crystal  space group  case  functional  remark  result
a-HfO2 (6.7 OH/nm²)  -  O atom (in a molecule with no bond to the surface; bonded to H and S; donating an H bond to O) of intact adsorbed MeSO3H, adsorbed at an areal density of 0.84/nm²  HSE06 ΔSCF on r2SCAN+rVV10 geometries  not checked against measurements; one small patch, and a learned potential made the glass; at best metastable, as a reacted form is lower  core-level O 1s binding-energy shift (relative to O bonded to H and S in gaseous MeSO3H) -2.60 eV
amorphous SiO2 with an amorphous Al2O3 overlayer  -  O atom (bonded to 1 Si at 1.66 Å and 2 Al at 1.79 to 1.93 Å; 3.3 Å from the defect's centre; 0.2 Å into the amorphous Al2O3 from the interface) at an O vacancy with added 2 H (charge 0; 0.8 Å into the amorphous Al2O3 from the interface) in a stack  PBEsol ΔSCF on HSE06 geometries  atoms' shifts narrowly missed their lab check; one small model of the interface  core-level O 1s binding-energy shift (relative to the same atom without the defect) -0.22 eV; initial-state part of the O 1s shift (relative to the same atom without the defect) -0.13 eV; final-state (screening) part of the O 1s shift (relative to the same atom without the defect) -0.09 eV
a-GaZnO (Ga:Zn = 2:1)  -  O atom (neighbours Ga at 1.80 Å (which has 4 O), Ga at 1.85 Å (3 O), Zn at 1.92 Å (4 O); 2.8 Å from the defect) at an O vacancy holding one H (charge -1; as H on metal; the missing O was bonded to 3 Ga; nearest metals Ga at 1.6 Å, Ga at 1.7 Å, Ga at 2.2 Å, Zn at 3.3 Å and Ga at 3.5 Å)  r2SCAN ΔSCF  not checked against measurements; a learned potential made the glass; metals trap two of the electrons; without the cell's charged background, about 0.2 eV higher per unit of positive charge  core-level O 1s binding-energy shift (relative to its element's mean in the defect-free film) -0.49 eV
amorphous In-Ga-Zn oxide (In:Ga:Zn = 5:1:6)  -  O atom (of a hydroxyl; neighbours Zn at 1.96 Å (which has 4 O), Zn at 1.99 Å (4 O), In at 2.18 Å (4 O); H at 1.008 Å; 1.01 Å from the defect) at interstitial H (charge +1; as a hydroxyl; nearest metals Zn at 2.4 Å, Zn at 2.4 Å, In at 2.6 Å, Ga at 2.7 Å and In at 2.9 Å)  HSE06 ΔSCF on r2SCAN geometries  a learned potential made the glass; without the cell's charged background, about 0.2 eV higher per unit of positive charge  core-level O 1s binding-energy shift (relative to its element's mean in the defect-free film) 1.98 eV
hexagonal La2O3  P-3m1  Ge on La's site next to a vacancy of O, charge +3, on the O site with 6 La at 2.73 Å and the O site with 4 La at 2.37 to 2.45 Å, atom: O with 1 Ge at 1.78 Å and 3 La at 2.52 to 2.90 Å, 1.8 Å from the defect  r2SCAN ΔSCF  such values missed their lab check  core-level O 1s binding-energy shift (relative to the same site in the perfect crystal) 1.48 eV; core-level O 1s binding-energy shift (relative to the mean over O's sites in the perfect crystal) 1.61 eV; initial-state part of the O 1s shift (relative to the same site in the perfect crystal) 1.26 eV; final-state (screening) part of the O 1s shift (relative to the same site in the perfect crystal) 0.22 eV
amorphous Al2O3 with an amorphous HfO2 overlayer  -  O atom (bonded to 3 Hf at 2.03 to 2.18 Å; 3.8 Å from the defect's centre; 3.9 Å into the amorphous HfO2 from the interface) at an O vacancy (charge -2; 0.5 Å into the amorphous HfO2 from the interface) in a stack  HSE06 ΔSCF  atoms' shifts narrowly missed their lab check; one small model of the interface; includes a wider rearrangement of the stack  core-level O 1s binding-energy shift (relative to the mean line inside the amorphous HfO2 without the defect) -0.44 eV
ZrO2/SiO2 on Si(001)  -  O atom (bonded to 2 Si at 1.59 to 1.67 Å with an angle of 139°; 3.5 Å from the defect's centre; 0.8 Å into the amorphous SiO2 from the Si/SiO2 interface at the channel's lower face) at a Si dangling bond (backed by three Si) (charge -1; 0.4 Å into the Si from the Si/SiO2 interface at the channel's lower face) in a stack  PBEsol ΔSCF on HSE06 geometries  atoms' shifts narrowly missed their lab check; one small model of the interface  core-level O 1s binding-energy shift (relative to the mean line inside the amorphous SiO2 on the channel's upper face without the defect) -1.09 eV; initial-state part of the O 1s shift (relative to the mean line inside the amorphous SiO2 on the channel's upper face without the defect) -0.46 eV; final-state (screening) part of the O 1s shift (relative to the mean line inside the amorphous SiO2 on the channel's upper face without the defect) -0.63 eV
amorphous InGaZnO4 with an amorphous SiO2 overlayer  -  O atom (bonded to 2 O at 1.40 to 1.41 Å with an angle of 107°; bonded to the added O; 6.2 Å into the amorphous InGaZnO4 from the other interface) at interstitial O (charge +2; 6.2 Å into the amorphous InGaZnO4 from the interface) in a stack  r2SCAN ΔSCF on HSE06 geometries  atoms' shifts narrowly missed their lab check; one small model of the interface; includes a wider rearrangement of the stack; an unsure alignment; atoms move off their sites  core-level O 1s binding-energy shift (relative to the mean line inside the amorphous InGaZnO4 without the defect) 4.92 eV
m-HfO2(001) on a-SiO2  -  O atom (bonded to 2 Si at 1.57 to 1.76 Å with an angle of 133°; 2.3 Å from the defect's centre; 5.0 Å into the amorphous SiO2 from the interface) at interstitial H (charge -1; 4.7 Å into the amorphous SiO2 from the interface) in a stack  r2SCAN ΔSCF on HSE06 geometries  atoms' shifts narrowly missed their lab check; one small model of the interface; includes this model's interface dipole  core-level O 1s binding-energy shift (relative to the mean line inside the monoclinic HfO2 without the defect) -0.87 eV
a-In–Ga–Zn–O with cation ratio In:Ga:Zn = 10:1:1  -  O atom (neighbours In at 2.07 Å (which has 4 O), In at 2.14 Å (5 O), In at 2.17 Å (5 O); 2.42 Å from the defect) at an O vacancy (charge 0; the missing O was bonded to 4 In; nearest metals In at 1.8 Å, In at 2.0 Å, In at 2.4 Å, In at 2.7 Å and In at 3.9 Å)  HSE06 ΔSCF on r2SCAN geometries  not checked against measurements; a learned potential made the glass  core-level O 1s binding-energy shift (relative to its element's mean in the defect-free film) 0.08 eV
Hf0.5Zr0.5O2 on SiO2/Si(001)  -  O atom (bonded to 1 H at 0.98 Å, 1 Zr at 2.25 Å and 2 Hf at 2.27 Å; bonded to the added H; 4.4 Å into the amorphous Hf0.5Zr0.5O2 from the SiO2/Hf0.5Zr0.5O2 interface nearest the channel's upper face) at interstitial H (charge +1; 4.9 Å into the amorphous Hf0.5Zr0.5O2 from the SiO2/Hf0.5Zr0.5O2 interface nearest the channel's upper face) in a stack  HSE06 ΔSCF  atoms' shifts narrowly missed their lab check; one small model of the interface; a final state kept from drawing electrons into an empty level; includes this model's interface dipole  core-level O 1s binding-energy shift (relative to the mean line inside the amorphous SiO2 on the channel's upper face without the defect) 0.56 eV
a-In–Ga–Zn–O with cation ratio In:Ga:Zn = 2:1:2  -  O atom (neighbours Zn at 1.96 Å (which has 4 O), Ga at 2.04 Å (5 O), In at 2.11 Å (6 O), Zn at 2.24 Å (5 O); 3.94 Å from the defect) at an O vacancy holding two H (charge 0; as two H on metals; the missing O was bonded to 2 In and 1 Zn; nearest metals Zn at 2.0 Å, In at 2.1 Å, Zn at 2.9 Å, In at 3.1 Å and Zn at 3.4 Å)  HSE06 ΔSCF on r2SCAN geometries  not checked against measurements; a learned potential made the glass; includes a lasting rearrangement of the glass  core-level O 1s binding-energy shift (relative to its element's mean in the defect-free film) -0.41 eV